Simulation summary

Ba3In2Zn (space group P4/mmm) by HISS+SOC => calculated energy band gap 0.00 eV
ordered Hf0.5Ti0.5Se2 (space group No. 31) by B3LYP => calculated energy band gap 1.16 eV
In2AgLiTe4 (space group No. 82), fixed LiAgGa2Te4 cell by PBE0 => calculated energy band gap 2.52 eV
BeRbSb (space group No. 187) by DD-RSH-CAM => calculated energy band gap 1.50 eV